Computed values

| Formula | Space group | Functional | Formation energy referenced to the P4/nmm phases of Nb2Au and Ta2Au [meV per atom] |
|---|---|---|---|
| tetragonal TaNbAu | P4/nmm | PET-MAD-S 1.6 (machine-learned potential) | 1.346 |